DFT results

Bis(ethylcyclopentadienyl)ruthenium adsorbed on a full inhibitor layer of pivalic acid (bound by tBuCOOH + OH* → C5H9O2* + H2O; 0.7 per nm²) on amorphous SiO2 with a methylated surface, used as a model of SiOCH, having 2.8 Si-CH3 and 1.4 OH per square nanometer (lateral cell area 1.45 nm², under 10 Pa of gas) was studied in transition-state theory on HSE06-D3(BJ)//r2SCAN+rVV10 (remark: not checked against measurements; one patch of a glass that a learned potential made; the slab may have a lower form; with estimated vibrations), where its log10 θ_eq of the intact molecule at 250 °C, neglecting reactions equals -7.1.
Within transition-state theory on optB88-vdW//r2SCAN+rVV10, HfCl4 adsorbed on a full inhibitor layer of HCOOH (bound by HCOOH + NH2* → CHO2* + NH3; 4.3 per nm²) on amorphous Si3N4 with surface densities of 4.3 NH2 and 4.3 NH per nm² (lateral cell area 1.16 nm², under 10 Pa of gas) (remark: not checked against measurements; one patch of a glass that a learned potential made; the slab has a lower form; with estimated vibrations) is found to have a log10 θ_eq of the intact molecule at 250 °C, neglecting reactions of 0.0.
Within transition-state theory on optB88-vdW//r2SCAN+rVV10, dicarbonyl(cyclopentadienyl)(ethyl)ruthenium adsorbed on a full inhibitor layer of (dimethylamino)trimethylsilane (bound by SiMe3(NMe2) → SiC5H14N* + ½ H2; 1.9 per nm²), less one molecule per cell, on bare Ru(0001) (1.57 nm² cell, gas at 10 Pa) (remark: not checked against measurements; with estimated vibrations) is found to have a log10 θ_eq of the intact molecule at 250 °C, neglecting reactions of 0.0.
Within transition-state theory on optB88-vdW//r2SCAN+rVV10, MoF6 adsorbed on a full inhibitor layer of (dimethylamino)trimethylsilane (bound by SiMe3(NMe2) + H* → SiC3H9* + C2H7N; 2.7 per nm²) on amorphous Al2O3 with 7.2 OH per 100 Å² of surface (lateral cell area 1.11 nm², under 10 Pa of gas) (remark: not checked against measurements; one patch of a glass that a learned potential made; the slab has a lower form; with estimated vibrations) is found to have a log10 θ_eq of the intact molecule at 400 °C, neglecting reactions of -7.5.
Within transition-state theory on rev-vdW-DF2//r2SCAN+rVV10, (cyclopentadienyl)tris(dimethylamido)hafnium adsorbed on a full inhibitor layer of benzotriazole (bound by benzotriazole → C6H5N3*; 2.0 per nm²), less one molecule per cell, on clean tungsten (110) surface (lateral cell area 1.48 nm², under 10 Pa of gas) (remark: not checked against measurements; with estimated vibrations) is found to have a log10 θ_eq of the intact molecule at 250 °C, neglecting reactions of -0.1.